Li2NbBiO6 (#148)
functional: DFT (PBE)
harmonic mean of the directional hole effective masses: 2.038 m0

4H-cadmium diiodide (#186)
functional: r²SCAN+D4
harmonic mean of the directional hole effective masses: 0.744 m0

ordered SnS0.5Se1.5 (#6), 2D slab, 2-layer slab
functional: PBE+D3(BJ)
harmonic mean of the directional hole effective masses: 0.399 m0

Ge3STe2 (#8)
functional: GLLB-SC
harmonic mean of the directional hole effective masses: 0.075 m0